First-principles data

mitscherlichite (K2CuCl4·2H2O), (101)-oriented surface, terminated by H over Cl by r²SCAN → μ_loc (topmost Cu atoms) 0.67 μ_B
CuSeO3 (P-1), (01-1)-oriented surface, terminated by Se (out of SeO) over O, half a layer of Cu, O (out of SeO) and O by r²SCAN → μ_loc (topmost Cu atoms) 0.62 μ_B
PrCrB4 (Pbam), (100)-oriented surface, terminated by B over B and PrCrB by r²SCAN (remark: 4f moments left out) → μ_loc (topmost Cr atoms) 1.50 μ_B
Co2Ni (Cmcm), (110)-oriented surface, terminated by half a layer of Co over CoNi by r²SCAN → μ_loc (topmost Co atoms) 2.08 μ_B, μ_loc (topmost Ni atoms) 0.84 μ_B
Bi2InCrO6 (P21/c), (10-1) surface, ending in O over O by r²SCAN+U → μ_loc (topmost Cr atoms) 2.37 μ_B
Fe5Ga3 (Cmmm), (221)-oriented surface, terminated by Fe5Ga3 over Fe5Ga3 by r²SCAN → μ_loc (topmost Fe atoms) 2.86 μ_B
MnFe5Al6 (Cmmm), (010) surface, ending in Fe2Al2 over MnFeAl2 by r²SCAN → μ_loc (topmost Fe atoms) 2.72 μ_B, μ_loc (topmost Mn atoms) 3.19 μ_B
GdNbO4 (I4_1/a), (112)-oriented surface, terminated by O over 2 O by r²SCAN → μ_loc (topmost Gd atoms) 6.83 μ_B
Mn2FeGe3 (Cmmm), (110) surface, ending in half a plane of MnGe over Ge by r²SCAN → μ_loc (topmost Mn atoms) 3.46 μ_B
Eu3Al2As4 (C2/c), (10-1)-oriented surface, terminated by Al over EuAs by r²SCAN+rVV10 → μ_loc (topmost Eu atoms) 6.87 μ_B
BaMnP2O7 (P2_1/c), (010)-oriented surface, terminated by P over O by r²SCAN+U → μ_loc (topmost Mn atoms) 4.14 μ_B
Sr2Mn2SnO8 (C2/m), (110)-oriented surface, terminated by O over O and Sr by r²SCAN+U → μ_loc (topmost Mn atoms) 2.40 μ_B